DFT results

Calculations on the unimolecular decomposition of SiFBr$_{2}$I(g) to SiBr$_{2}$I(g) and F(g) with CCSD(T)//ωB97X-D3(BJ) (remark: not checked against measurements) yield a dissociation energy at 0 K of 6.36 eV.
With r²SCAN-D4//ωB97X-D3(BJ), we obtain for the unimolecular decomposition of CrO$_{2}$(OH)(g) to CrO(OH)(g) and O(g) (remark: not checked against measurements; the double hybrid and the other functionals disagree) a dissociation energy at 0 K of 5.26 eV.